We ran r2SCAN, against HSE06's band edges on cobalt in an interstitial position in magnesium zinc sulfide MgZn2S3 [Cmc2_1, orthorhombic] and found that its donor level below the CBM is 0.96 eV, its acceptor charge transition level referenced to the VBM is 3.73 eV and its depth ΔE of the deepest defect level from the closer of Ec and Ev is 0.96 eV.

When ZnGaPS [R3m] is calculated with r2SCAN, the formation energy is -0.73 eV per atom.

We ran r2SCAN+rVV10 on the (20-1) surface of Sb2AsSe2 [C2/m] and found that its surface energy is 0.27 J m-2.

We ran r2SCAN on nitrogen in an interstitial position in tantalum germanide Ta2Ge [Pnma, orthorhombic] and found that its interstitial nitrogen binding energy is 0.09 eV, its lattice volume expansion due to a single nitrogen interstitial is 8.7 Å^3 and its change in total cell magnetisation on addition of one nitrogen atom is 0.00 μB.

When the bismuth scandium molybdenum oxide Bi16Sc15MoO48 [R3, rhombohedral] is calculated with HSE06, the calculated band gap is 2.21 eV.

We ran r2SCAN on the barium germanide BaGe5 [Imma, orthorhombic] and found that its magnetic moment per atom is 0.00 μB per atom.

We ran r2SCAN on a neutral Cu vacancy in CuGeAsSe [R3m] and found that its ΔM_tot per vacancy is 0.00 μB.

We ran r2SCAN on Na8Tl7PbNi8F48 [P3, trigonal] (remark: the magnetic order is undecided) and found that its magnetic moment per atom is 0.01 μB per atom.